InGa3Te3S in P3m1, No. 156, P = 2 GPa by r²SCAN+D3(BJ) (remark: without LO-TO splitting) => highest-frequency Γ mode without LO–TO splitting 302 cm⁻¹
AgAuAs2O4 in Pm, No. 6 by EV93 => conduction-band effective mass 0.60 m₀
Cs3RbPb4Br12 in Pm, No. 6 by r²SCAN-L => harmonic mean of the directional hole effective masses 1.700 m₀
Zn3AgCu2 in P4/mmm by HSE06 hybrid DFT (remark: doubtful: it relaxed to a cell whose proportions differ from the given one's by over 8%; without LO-TO splitting) => highest-frequency Γ mode without LO–TO splitting 189 cm⁻¹
Ti2ZrAl5 in I4/mmm, No. 139 by r2SCAN meta-GGA => E_f -0.52 eV/atom
BaY2O2 in I4/mmm, No. 139 by DFT (PBEsol) => density of states N(E) averaged over approximately EF ± 0.2 eV 0.658 states/eV per atom, shear modulus (VRH average) 18.32 GPa, E_VRH 46.72 GPa, stiffness matrix element C11 84.77 GPa, stiffness matrix element C12 11.93 GPa, stiffness matrix element C13 17.87 GPa
HfSn2O6 in R-3, No. 148, P = 2 GPa by rVV10 (remark: without LO-TO splitting) => highest-frequency Γ mode without LO–TO splitting 588 cm⁻¹
Cd4SnSe5 in I4/mmm, No. 139, -1% uniaxial deformation along [110] by DFT-LDA => volume per atom 22.5 Å³/atom
TiCo4Al3 in I4/mmm by DFT (PBEsol) (remark: without LO-TO splitting) => highest-frequency Γ mode without LO–TO splitting 387 cm⁻¹
Ca2SnGeTe4 in P2/m, No. 10 by evGW0@r²SCAN => theoretical energy band gap 1.75 eV
VMoF6 in R-3, No. 148 by r2SCAN meta-GGA (remark: without LO-TO splitting) => highest-frequency Γ mode without LO–TO splitting 528 cm⁻¹
ScTaAu8 in P4/m, No. 83 by DFT (PBEsol) => theoretical energy band gap 0.00 eV